{"compound": "Al2Pt2Pd", "space_group": "P4/mbm, No. 127", "method": "r²SCAN", "Im ε_inter at ħω = 3 eV": 11, "Im ε_inter at ħω = 5 eV": 6.8}